DFT results

Q: What does r2SCAN+rVV10//rev-vdW-DF2 give for the reaction Hf(MeCp)(NH2)* → Hf(NH2)* + (MeCp)* on Hf/N-terminated HfN(100) (remark: this method puts whole depositions too far uphill)?
A: The reaction energy (each species adsorbed separately) is 1.30 eV.

Q: What does r2SCAN+rVV10//rev-vdW-DF2 give for the surface reaction CH3N(CH)CHC(CH2)O(a) → CH3NCHC(CH2)O(a) + CH(a) on NiSi(010) terminated by both Ni and Si atoms (cell with b < a < c) (remark: not checked against measurements)?
A: The reaction energy (each species adsorbed separately) is -0.87 eV.

Task: estimate the RPBE//r2SCAN+rVV10 result for the reaction Br* + H* → HBr(g) (recombinative desorption) at facing atoms of two dimer rows (Si-Br and Ge-H) on otherwise clean, 2×1-reconstructed silicon(001) (A_cell = 2.36 nm²) (remark: not checked against measurements; a state with two lone dangling bonds may have a lower, spin-polarized form).
Answer: reaction energy (to the separated products) 1.47 eV

Q: What does r2SCAN+rVV10//rev-vdW-DF2 give for the loss of one O atom from adsorbed IrO(CH2CHCH2) to the Ir(100) surface, leaving Ir(CH2CHCH2)* and O* (remark: this method puts whole depositions too far uphill)?
A: The reaction energy (each species adsorbed separately) is -0.14 eV.

Q: What does rev-vdW-DF2 give for decomposition of CH4* to CH3* + H* on Al/Rh-terminated RhAl(110) preloaded with 7.9 CH3/nm² (slab cell with a surface area of 1.01 nm²) (remark: not checked against measurements)?
A: The reaction energy (each species adsorbed separately) is 1.46 eV.

Task: estimate the r2SCAN+rVV10//rev-vdW-DF2 result for the reaction Al(C2H5)2(EtCp)* → Al(C2H5)2* + (EtCp)* on Al/Ru-terminated RuAl(110) (remark: this method puts whole depositions too far uphill; an adsorbate's ring lies on the surface, and has nearly left its metal; the slab's lower magnetic state isn't used).
Answer: reaction energy (each species adsorbed separately) -0.37 eV

Q: What does r2SCAN+rVV10//rev-vdW-DF2 give for the reaction SiH3CH3* → SiH2CH3* + H* on Si-terminated NbSi2(10-12) precovered with 3.9 N(CH3)2 per nm² (1.53 nm² cell) (remark: not checked against measurements; an adsorbed state may be short-lived; the surface itself rearranges)?
A: The reaction energy (each species adsorbed separately) is -0.91 eV.

Task: estimate the rev-vdW-DF2//r2SCAN+rVV10 result for the ligand transfer F* + BCl3 → Cl* + BFCl2, which hands Cl to a top Al atom (originally bonded to 5 F; already with 1 Cl in place of as many F) on surface site with coordination number 5 on α-AlF3(01-12) (1.92 nm² slab cell) (remark: not checked against measurements; other bonds change too; the ligand ends on another atom).
Answer: reaction energy (from the separated reactants to the separated products) -0.21 eV

Task: estimate the r2SCAN on r2SCAN+rVV10 geometries result for the reaction Si-H + HBr → Si-Br + H2 of one molecule with one Si-H bond in hydrogenated amorphous silicon carbonitride (SiCN:H) with 21% H (modelled as Si46N32C26H28) (at one 1.5 Å bond picked as typical, with the attacked Si bonded to H at 1.50, C at 1.82, C at 1.84 and C at 1.88 Å, and the leaving H to 1 Si) (remark: the same calculation in r2SCAN+rVV10 missed its lab check on reaction energies; the glass is a bond-switching model; this glass's gap and easiest reactions may be those of defects).
Answer: reaction energy (from the free gas and the empty glass, with the by-product removed to the gas, negative if favourable) -0.17 eV

Task: estimate the r2SCAN on r2SCAN+rVV10 geometries result for the reaction Sn-O + CH3OH → Sn-OCH3 + H-O of one molecule with one Sn-O bond in SnO2 (amorphous) (single typical site: bond length 2.28 Å, Sn under attack with 6 O neighbors, departing O with 3 Sn neighbors and angles to the bond of 100° and 136°) (remark: the same calculation in r2SCAN+rVV10 missed its lab check on reaction energies; a learned potential made the glass; other bonds change too; the search is unsure in glasses with a metal; the molecule falls apart with no barrier).
Answer: reaction energy (from the free gas and the empty glass, negative if favourable) 3.94 eV

Task: estimate the r2SCAN+rVV10//rev-vdW-DF2 result for the reaction Zr(CH3NCH2)(N(CH3)2)* → Zr(N(CH3)2)* + CH3NCH2* on Al-terminated D023-ZrAl3(110) (remark: this method puts whole depositions too far uphill).
Answer: reaction energy (each species adsorbed separately) 1.08 eV

Task: estimate the rev-vdW-DF2 result for the loss of one H atom from adsorbed CH2CHCHCH2 to the Rh(100) surface, leaving CH2CHCHCH* and H* (remark: not checked against measurements).
Answer: reaction energy (each species adsorbed separately) 0.01 eV